DFT results

amorphous InGaZnO_x (In/Ga/Zn molar ratio 1/2/1), O atom (bonded to 2 Ga and 2 Zn; 3.77 Å from the defect) at interstitial H (charge +1; as a hydroxyl; nearest metals Ga at 2.5 Å, Ga at 2.5 Å, In at 2.6 Å, Ga at 2.9 Å and Ga at 3.3 Å) by r2SCAN (remark: such values missed their lab check; a learned potential made the glass) → quadrupole coupling C_Q of ¹⁷O -2.68 MHz, field-gradient asymmetry η 0.64
amorphous In-Ga-O with In:Ga = 1:2, O atom (bonded to 3 Ga; 3.81 Å from the defect) (the lower in coupling of 2 such) at an O vacancy holding two H (charge 0; as two H on metals; the missing O was bonded to 4 Ga; nearest metals Ga at 1.6 Å, Ga at 2.1 Å, Ga at 2.3 Å, Ga at 2.3 Å and Ga at 3.2 Å) by HSE06 on r2SCAN geometries (remark: such values missed their lab check; a learned potential made the glass) → quadrupole coupling C_Q of ¹⁷O 5.58 MHz
amorphous InGaZnO4 (cooled at 270 K/ps), O atom (bonded to 1 In and 2 Ga; 3.01 Å from the defect) at interstitial H (charge -1; as a hydroxyl; nearest metals Ga at 2.2 Å, Ga at 2.3 Å, Ga at 2.6 Å, Zn at 2.7 Å and Ga at 2.8 Å) by r2SCAN (remark: such values missed their lab check; a learned potential made the glass; metals trap two of the electrons, and in HSE06 such forms are almost never as stable as charge +1; includes a lasting rearrangement of the glass) → quadrupole coupling C_Q of ¹⁷O 5.66 MHz, field-gradient asymmetry η 0.17
amorphous InGaZnO_x (In/Ga/Zn molar ratio 3/2/1), O atom (bonded to 1 In and 2 Ga; 2.62 Å from the defect) at an O vacancy holding one H (charge +1; as H on metal; the missing O was bonded to 2 In and 2 Ga; nearest metals In at 2.0 Å, Ga at 2.3 Å, In at 2.3 Å, Ga at 2.4 Å and In at 2.9 Å) by r2SCAN (remark: such values missed their lab check; a learned potential made the glass) → quadrupole coupling C_Q of ¹⁷O 3.85 MHz, field-gradient asymmetry η 0.47
amorphous InGaZnO_x (In/Ga/Zn molar ratio 1/3/6), O atom (bonded to 1 In and 3 Zn; 2.87 Å from the defect) at an O vacancy (charge 0; the missing O was bonded to 1 In and 2 Zn; nearest metals Zn at 1.6 Å, Zn at 1.7 Å, In at 1.9 Å, Zn at 3.0 Å and Zn at 3.0 Å) by LAK on r2SCAN geometries (remark: such values missed their lab check; a learned potential made the glass) → quadrupole coupling C_Q of ¹⁷O -2.78 MHz
amorphous In-Ga-O with In:Ga = 3:1, O atom (bonded to 1 In and 2 Ga at 1.87 to 2.35 Å), no defects, quench #1 by r2SCAN (remark: such values missed their lab check; a learned potential made the glass) → quadrupole coupling C_Q of ¹⁷O 4.56 MHz, field-gradient asymmetry η 0.49
amorphous In-Zn-O with In:Zn = 2:1, O atom (bonded to 2 In and 2 Zn at 2.01 to 2.19 Å), no defects, quench #1 by r2SCAN with semicore states (remark: such values missed their lab check; a learned potential made the glass) → quadrupole coupling C_Q of ¹⁷O 4.15 MHz
amorphous In-Ga-Zn oxide (In:Ga:Zn = 5:1:6), O atom (bonded to 1 Ga and 3 Zn; 3.50 Å from the defect) at an O vacancy (charge 0; the missing O was bonded to 2 In and 2 Zn; nearest metals In at 1.6 Å, Zn at 1.8 Å, Zn at 2.1 Å, In at 2.3 Å and Ga at 3.7 Å) by HSE06 on r2SCAN geometries (remark: such values missed their lab check; a learned potential made the glass) → quadrupole coupling C_Q of ¹⁷O -2.50 MHz
amorphous Ga-Zn-O with Ga:Zn = 1:5, O atom (of a hydroxyl; neighbours Zn at 1.99 Å (which has 4 O), Zn at 2.09 Å (4 O), Zn at 2.10 Å (4 O); H at 0.968 Å; 0.97 Å from the defect) at interstitial H (charge +1; as a hydroxyl; nearest metals Zn at 2.4 Å, Zn at 2.6 Å, Zn at 2.6 Å, Zn at 3.0 Å and Ga at 3.0 Å) by HSE06 on r2SCAN geometries (remark: such values missed their lab check; a learned potential made the glass) → quadrupole coupling C_Q of ¹⁷O -6.72 MHz, field-gradient asymmetry η 0.13
amorphous InGaZnO_x (In/Ga/Zn molar ratio 1/1/4), O atom (bonded to 1 In and 3 Zn; 3.55 Å from the defect) at interstitial H (charge +1; as a hydroxyl; nearest metals Zn at 2.4 Å, Zn at 2.4 Å, Zn at 2.5 Å, Zn at 2.7 Å and Zn at 2.8 Å) by HSE06 on r2SCAN geometries (remark: such values missed their lab check; a learned potential made the glass) → quadrupole coupling C_Q of ¹⁷O -2.16 MHz
amorphous Ga-Zn-O with Ga:Zn = 2:1, O atom (bonded to 2 Ga and 1 Zn; 2.50 Å from the defect) at an O vacancy holding one H (charge +1; as H on metal; the missing O was bonded to 3 Ga; nearest metals Ga at 1.8 Å, Ga at 2.0 Å, Ga at 2.3 Å, Zn at 3.2 Å and Ga at 3.3 Å) by r2SCAN (remark: such values missed their lab check; a learned potential made the glass) → quadrupole coupling C_Q of ¹⁷O 5.50 MHz, field-gradient asymmetry η 0.76
amorphous InGaZnO_x (In/Ga/Zn molar ratio 4/2/3), O atom (bonded to 3 In and 1 Zn; 3.72 Å from the defect) at an O vacancy (charge +2; the missing O was bonded to 2 In, 1 Ga and 1 Zn; nearest metals In at 2.0 Å, Zn at 2.3 Å, Ga at 2.3 Å, In at 2.7 Å and In at 3.4 Å) by HSE06 on r2SCAN geometries (remark: such values missed their lab check; a learned potential made the glass; the structure isn't a minimum in HSE06; the sign means little, as η is near 1) → quadrupole coupling C_Q of ¹⁷O 1.85 MHz
amorphous In-Ga-Zn oxide (In:Ga:Zn = 2:3:1), O atom (bonded to 2 In and 1 Ga at 1.86 to 2.12 Å), defect-free, quenched sample 2 by r2SCAN with semicore states (remark: such values missed their lab check; a learned potential made the glass) → quadrupole coupling C_Q of ¹⁷O 5.20 MHz
amorphous InGaZnO_x (In/Ga/Zn molar ratio 1/1/2), O atom (bonded to 1 In, 1 Ga and 2 Zn; 3.79 Å from the defect) at an O vacancy (charge +2; the missing O was bonded to 2 In and 2 Zn; nearest metals Zn at 2.0 Å, In at 2.4 Å, In at 2.4 Å, Zn at 3.0 Å and Ga at 3.4 Å) by LAK on r2SCAN geometries (remark: such values missed their lab check; a learned potential made the glass; includes a lasting rearrangement of the glass; the sign means little, as η is near 1) → quadrupole coupling C_Q of ¹⁷O 3.54 MHz
amorphous In-Ga-Zn oxide (In:Ga:Zn = 2:2:1), O atom (bonded to 1 In, 2 Ga and 1 Zn at 1.87 to 2.17 Å), defect-free, quenched sample 5 by r2SCAN (remark: such values missed their lab check; a learned potential made the glass) → quadrupole coupling C_Q of ¹⁷O 2.64 MHz, field-gradient asymmetry η 0.82
amorphous InGaZnO_x (In/Ga/Zn molar ratio 1/3/2), O atom (bonded to 2 In, 1 Ga and 1 Zn at 1.85 to 2.32 Å), no defects, quench #7 by r2SCAN (remark: such values missed their lab check; a learned potential made the glass) → quadrupole coupling C_Q of ¹⁷O -2.77 MHz, field-gradient asymmetry η 0.36